DFT (PBEsol) gives the (100) face of B5P2AsSb2 [C2] (11.5 Å film) a CBM depth below vacuum of 4.51 eV.